Formula	Space group	Functional	Result
CdZn$_{2}$Se$_{3}$	Cc	r²SCAN+rVV10	average electron effective mass 0.12 m0
La2MgMnO6	C2/m	r²SCAN+U	stiffness matrix element C$_{44}$ 64.0 GPa; stiffness matrix element C$_{55}$ 101 GPa; stiffness matrix element C$_{66}$ 37.8 GPa; stiffness matrix element C$_{15}$ -9.6 GPa; stiffness matrix element C$_{25}$ -7.5 GPa; stiffness matrix element C$_{35}$ -10.7 GPa
Sr$_{3}$VSi$_{2}$O$_{8}$	P$\bar{3}$m1	r²SCAN+U	energy above the ground-state hull 4 meV atom⁻¹; ρ 4.57 g/cm3
B19 TiPt	Pmma	r2SCAN	g(E$_{F}$) 0.75 per eV per atom
CaPt$_{4}$Ga$_{2}$Al	R$\bar{3}$m	r2SCAN	g(E$_{F}$) 0.36 per eV per atom
Ta2WMo8	C2/m	r2SCAN	main component V$_{zz}$ of the EFG tensor at Ta -4.49 ×10²¹ V/m²; Ta quadrupolar asymmetry parameter η$_{Q}$ 0.52; magnitude of the Ta quadrupole coupling constant 344 MHz; highest nuclear quadrupole resonance frequency of tantalum 71.7 MHz; main component V$_{zz}$ of the EFG tensor at W 1.53 ×10²¹ V/m²; W quadrupolar asymmetry parameter η$_{Q}$ 0.46
Sr$_{2}$Pt$_{4}$AgSi$_{3}$	P$\bar{4}$m2	r2SCAN	g(E$_{F}$) 0.47 per eV per atom
C$_{16}$H$_{14}$S$_{4}$	P2$_{1}$/c	r²SCAN+rVV10	electron effective mass along [010] 1.9 m0; electron effective mass in a direction tilted 15 degrees from the c axis 2.2 m0; m$_{e}$* at 15° from the (100) plane normal 2.8 m0
Fe5Si	P4/mmm	r2SCAN	Bader partial charge averaged over Fe sites 0.01 e; Bader partial charge averaged over Si sites -0.04 e
Ca$_{2}$Ag$_{5}$	Ibam	r2SCAN	ratio of absorption cross-section to particle volume for a small sphere suspended in water at wavelengths of 400 to 700 nm 43 μm²/μm³; ratio of absorption cross-section to particle volume for a small sphere suspended in water at wavelengths of 700 to 1350 nm 2.9 μm²/μm³
Ca$_{3}$Cu$_{2}$Si$_{4}$	C2/m	r2SCAN	Bader partial charge averaged over Ca sites 1.41 e; Bader partial charge averaged over Cu sites -0.66 e; Bader partial charge averaged over Si sites -0.73 e
La2NpO6	C2/m	r2SCAN	Np local moment 0.96 μ_B